First-principles data

* amorphous Ti61Bi39 oxide: r2SCAN+rVV10 (remark: a learned potential made the glass; this method failed its lab check; its conductivities tend to be low) 600 K thermal conductivity by the Allen-Feldman (AF) method 0.963 W/m·K